Calculated properties

Compound; Symmetry; Functional; Remark; E_f [eV atom⁻¹]
AlTl2KF6; Fm-3m; BLYP; -; -3.0
L21 Ni2SnMg; -; r²SCAN-L; -; -0.2
RhAu2Sc3; P4/mmm; PBEsol; -; -0.9
BaAg2As4; Fddd; r2SCAN; -; -0.3
BaKSb; F-43m; RPA@r²SCAN; -; -0.9
HfOsP; P-62m; PET-MAD-S 1.6 (machine-learned potential); -; -1.0
Ga3IrY2; Cm; HSE06; doubtful: it includes the strain energy of another functional's geometry; -0.9
Hg2Zn2Se3Te; P3m1; LDA; -; -0.4
Cr2YSiP; I4mm; MACE-MPA-0 (machine-learned potential); not the ground state; -0.6
MgCdSi2Sb2As2; C2; PBEsol; -; -0.1
CaSrN12; F222; LDA; doubtful: it includes the strain energy of another functional's geometry; -0.5
Zn2AgI5; P1; rev-vdW-DF2; -; -0.7